crystal	case	functional	slab deformation energy [eV]	deformation energy of the adsorbate [eV]	interaction energy (E_int) of the distorted fragments, adsorbate and surface [eV]	non-local van der Waals contribution to the adsorption energy [eV]
Sb(OEt)3 adsorbed on α-cristobalite SiO2(101) with 4.9 single silanols per nm²	coverage 0.61 per nm², intact	r²SCAN+rVV10	0.27	0.18	-1.74	-0.50